Computed values

BaMoO4 (P21/m)
functional: r²SCAN
d$_{min}$(Mo–any atom): 1.761 Å